We ran transition-state theory on rev-vdW-DF2//r2SCAN+rVV10 on butanethiol adsorbed on dried non-crystalline SiO2 featuring exposed, strained Si sites and free OH groups at an areal density of 1.4 nm⁻² (A = 1.45 nm² per cell) (remark: not checked against measurements; one patch of a glass that a learned potential made; the slab has a lower form) and found that its Arrhenius desorption activation energy of the intact molecule at 250 °C is 1.00 eV, its log10 of the molecular desorption rate constant in s⁻¹ at 150 °C is 6.2, its log10 of the molecular desorption rate constant in s⁻¹ at 250 °C is 8.5, its log10 of the molecular desorption rate constant in s⁻¹ at 350 °C is 10.1 and its log10 of the molecular desorption rate constant in s⁻¹ at 450 °C is 11.2.

We ran TASK on r2SCAN+rVV10 geometries on As-doped 2H-MoS2 (P63/mmc) with 2.08% of S sites substituted (7.7×10²⁰ cm⁻³) (periodically doped bulk layered solid, neutral dopants, cell held at the pristine r2SCAN+rVV10 size and shape, no spin-orbit interaction) (remark: not checked against measurements) and found that its M_rms·V_cell for dopant scattering of holes (q = 0.66 Å⁻¹, states 0.62 eV from E_v) is 46 eV Å³.

We ran PBEsol on HSE06 geometries on the P_Si–H_i complex in β-Si3N4 in P63/m, no. 176 (charge +1, spin 1/2, about C1 symmetry, nucleus: Si with 4 N at 1.73 to 1.74 Å, 2.66 Å from the atom with the most spin) (remark: this charge is never the stable one; the isotropic part lacks core polarization) and found that its isotropic part of the ²⁹Si hyperfine tensor is -2.71 MHz and its ²⁹Si dipolar hyperfine coupling T (A∥ = a_iso + 2T) is -0.52 MHz.

We ran HISS on a regular Si-Si bond near the SiO2/Si0.75Ge0.25(001) interface with Si0.75Ge0.25 strained to Si (1.6 Å into the Si0.75Ge0.25 from interface 1, total charge 0, reaction: among the atoms of Si-Si + H2O, a step that breaks Si-Si and O-H and forms Si-O, Si-H and Si-O) (remark: one path at one site in one model; a more direct path may be much lower; not checked against measurements) and found that its forward barrier height is 2.68 eV and its reverse barrier is 2.36 eV.